Calculated properties

With r2SCAN shifted to the HSE06 gap, we obtain for Rb2AgGaF6 (rubidium silver gallium fluoride) (space group Fm-3m, no. 225) a direct-transition absorption onset at α = 10 × 10⁴ cm⁻¹ of 7.70 eV, an α at 589 nm (direct transitions only) of 0.00 per μm and an ideal solar cell efficiency η (thickness L = 0.5 μm, direct absorption) of 0.0 %.
Calculations on K6O(AsO4)Cl (space group F-43m) with r2SCAN shifted to the HSE06 gap yield a direct-transition absorption onset at α = 10 × 10⁴ cm⁻¹ of 4.38 eV, an α at 589 nm (direct transitions only) of 0.00 per μm and an ideal solar cell efficiency η (thickness L = 0.5 μm, direct absorption) of 3.1 %.
With r2SCAN+rVV10 shifted to the HSE06 gap, we obtain for NH3 (space group P213, no. 198) a direct-transition absorption onset at α = 10 × 10⁴ cm⁻¹ of 7.20 eV, an α at 589 nm (direct transitions only) of 0.00 per μm and an ideal solar cell efficiency η (thickness L = 0.5 μm, direct absorption) of 0.0 %.
Calculations on Rb2As3 (rubidium arsenide) (space group Fmmm, no. 69) with r2SCAN+rVV10 shifted to the HSE06 gap yield a direct-transition absorption onset at α = 10 × 10⁴ cm⁻¹ of 1.62 eV and an ideal solar cell efficiency η (thickness L = 0.5 μm, direct absorption) of 24.8 %.
With r2SCAN shifted to the HSE06 gap, we obtain for Cs2NdNpO6 (space group Fm-3m) a direct-transition absorption onset at α = 10 × 10⁴ cm⁻¹ of 3.95 eV, an α at 589 nm (direct transitions only) of 0.00 per μm and an ideal solar cell efficiency η (thickness L = 0.5 μm, direct absorption) of 1.5 %.
With r2SCAN shifted to the HSE06 gap, we obtain for Na6O5PCl (space group F-43m, no. 216) a direct-transition absorption onset at α = 10 × 10⁴ cm⁻¹ of 6.44 eV, an α at 589 nm (direct transitions only) of 0.00 per μm and an ideal solar cell efficiency η (thickness L = 0.5 μm, direct absorption) of 0.0 %.
With r2SCAN shifted to the HSE06 gap, we obtain for cubic spinel Zn2GeO4 (space group Fd-3m, no. 227) a direct-transition absorption onset at α = 10 × 10⁴ cm⁻¹ of 4.85 eV, an α at 589 nm (direct transitions only) of 0.00 per μm and an ideal solar cell efficiency η (thickness L = 0.5 μm, direct absorption) of 0.1 %.
With r2SCAN shifted to the HSE06 gap, we obtain for Ra2InTaO6 (radium indium tantalum oxide) (space group Fm-3m, no. 225) a direct-transition absorption onset at α = 10 × 10⁴ cm⁻¹ of 6.12 eV, an α at 589 nm (direct transitions only) of 0.00 per μm and an ideal solar cell efficiency η (thickness L = 0.5 μm, direct absorption) of 0.0 %.
Calculations on NaOsF6 (sodium osmium fluoride) (space group Fm-3m, no. 225) with r2SCAN shifted to the HSE06 gap yield a direct-transition absorption onset at α = 10 × 10⁴ cm⁻¹ of 3.87 eV, an α at 589 nm (direct transitions only) of 0.00 per μm and an ideal solar cell efficiency η (thickness L = 0.5 μm, direct absorption) of 0.2 %.
With r2SCAN+U shifted to the HSE06 gap, we obtain for Y3Ti4O12 (yttrium titanium oxide) (space group Pnma, no. 62) a direct-transition absorption onset at α = 10 × 10⁴ cm⁻¹ of 1.69 eV, an α at 589 nm (direct transitions only) of 22 per μm and an ideal solar cell efficiency η (thickness L = 0.5 μm, direct absorption) of 25.7 %.
Calculations on double perovskite Cs2NaScCl6 (space group Fm-3m) with r2SCAN+rVV10 shifted to the HSE06 gap yield a direct-transition absorption onset at α = 10 × 10⁴ cm⁻¹ of 5.83 eV, an α at 589 nm (direct transitions only) of 0.00 per μm and an ideal solar cell efficiency η (thickness L = 0.5 μm, direct absorption) of 0.0 %.
Calculations on NaRb2AsF6 (space group Fm-3m, no. 225) with r2SCAN shifted to the HSE06 gap yield a direct-transition absorption onset at α = 10 × 10⁴ cm⁻¹ of 6.12 eV, an α at 589 nm (direct transitions only) of 0.00 per μm and an ideal solar cell efficiency η (thickness L = 0.5 μm, direct absorption) of 0.0 %.
Calculations on HgCoPu2O8 (space group Cmmm) with r2SCAN+U shifted to the HSE06 gap yield a direct-transition absorption onset at α = 10 × 10⁴ cm⁻¹ of 1.99 eV and an ideal solar cell efficiency η (thickness L = 0.5 μm, direct absorption) of 21.9 %.
With r2SCAN+rVV10 shifted to the HSE06 gap, we obtain for C18H32N8O6PtS4 (space group P-1) a direct-transition absorption onset at α = 10 × 10⁴ cm⁻¹ of 2.00 eV and an ideal solar cell efficiency η (thickness L = 0.5 μm, direct absorption) of 18.9 %.
Calculations on KY3F10 (space group Fm-3m) with r2SCAN shifted to the HSE06 gap yield a direct-transition absorption onset at α = 10 × 10⁴ cm⁻¹ of 9.73 eV, an α at 589 nm (direct transitions only) of 0.00 per μm and an ideal solar cell efficiency η (thickness L = 0.5 μm, direct absorption) of 0.0 %.
Calculations on Fr2KScF6 (francium potassium scandium fluoride) (space group Fm-3m, no. 225) with r2SCAN shifted to the HSE06 gap + spin-orbit coupling yield a direct-transition absorption onset at α = 10 × 10⁴ cm⁻¹ of 8.90 eV, an α at 589 nm (direct transitions only) of 0.00 per μm and an ideal solar cell efficiency η (thickness L = 0.5 μm, direct absorption) of 0.0 %.